Simulation summary

[HSE06] Rb3CuCl5 [Ibam]: calculated smallest direct gap = 2.30 eV
[HSE06] Ba7Nb(BO3)6 [R-3]: calculated smallest direct gap = 2.19 eV
[HSE06] KNi3(PO4)(P2O7) [P21/c]: calculated smallest direct gap = 5.44 eV
[HSE06] Rb3AlH6 [Fm-3m]: calculated smallest direct gap = 4.17 eV, calculated band gap in the presence of spin-orbit coupling = 3.77 eV
[r2SCAN+U] Fe6O5F7 [C2]: calculated smallest direct gap = 1.16 eV
[r2SCAN] AcGaO3 [Pm-3m]: calculated smallest direct gap = 4.02 eV, calculated band gap in the presence of spin-orbit coupling = 3.89 eV
[HSE06] RaMn2Sb2 [I4/mmm]: calculated smallest direct gap = 1.25 eV, calculated band gap in the presence of spin-orbit coupling = 0.82 eV
[HSE06] K3LaP2S8 [P21/c]: calculated smallest direct gap = 3.46 eV, calculated band gap in the presence of spin-orbit coupling = 3.46 eV
[r2SCAN] K3AuPb4 [Pmmn]: calculated smallest direct gap = 0.47 eV, calculated band gap in the presence of spin-orbit coupling = 0.40 eV
[HSE06] SrSbTeO6 [P-31c]: calculated smallest direct gap = 1.16 eV, calculated band gap in the presence of spin-orbit coupling = 0.90 eV
[HSE06] TlAuThTe3 [Cmcm]: calculated smallest direct gap = 1.54 eV, calculated band gap in the presence of spin-orbit coupling = 1.37 eV, calculated lowest direct bandgap including spin-orbit interaction = 1.44 eV
[r2SCAN+rVV10] Ag3TcCl7 [Cm]: calculated smallest direct gap = 1.07 eV